First-principles data

At the r2SCAN level, the thallium copper hafnium selenide TlCuHfSe<sub>3</sub> (Cmcm) (temp. 300 K) shows a cubic anharmonic force as a percentage of the harmonic force at classical thermal displacements of 22, a percentage contribution of four-phonon processes to the scattering of heat-carrying phonons of 21 and a percentage of lattice thermal conductivity from wave-like tunnelling of 16.
At the r2SCAN level, spodiosite-type Ca<sub>2</sub>(PO<sub>4</sub>)Cl (temp. 600 K) shows a cubic anharmonic force as a percentage of the harmonic force at classical thermal displacements of 20, a percentage contribution of four-phonon processes to the scattering of heat-carrying phonons of 20 and a percentage of lattice thermal conductivity from wave-like tunnelling of 37.